First-principles data

Within r2SCAN+U, B5CoNdO10 (space group P2_1/c) (remark: 4f levels left out) is found to have a calculated minimum direct energy gap of 3.92 eV.
BaPtSi2 (space group Pmmn) was studied in revTPSS, where its magnetic moment per atom equals 0.00 μB/atom.
The (116) surface plane of Mn2Si2Y (space group I4/mmm) was studied in DFT-r2SCAN, where its E_surf equals 1.71 J m-2.
Within DFT-r2SCAN, FeP4 (space group C2221) is found to have an incompressibility of 147 GPa.
Within r2SCAN, with faces that a learned potential relaxed and DFT didn't, Bi5S7 (space group C2/m) is found to have a 5 nm particle formation energy from slabs optimized with a machine learning potential rather than DFT of -0.264 eV atom⁻¹.
Al2N2O3SiSr (space group P2_12_12_1) was studied in DFT-r2SCAN, where its ion-clamped dielectric constant (r²SCAN) equals 3.28.
Within r2SCAN+rVV10, Gd6Zn23 (space group Fm-3m) is found to have a density of 8.20 g/cc, an energy above the lowest-energy combination of other phases of 18 meV per atom, an atomization energy per atom of 2.56 eV atom⁻¹ and a N(E_F) of 0.37 per eV per atom.
Cd2SSe (space group P3m1) was studied in DFT-r2SCAN, where its density equals 5.16 g/cc, its energy above the lowest-energy combination of other phases equals 8 meV per atom and its atomization energy per atom equals 2.68 eV atom⁻¹.